We ran PBE on ZrSnGe2O8 (P-1) (remark: doubtful: the cell and its end members may not have kept one structure) and found that its formation energy referenced to the P21/c phases of SnGeO4 and ZrGeO4 is -3.433 meV/atom.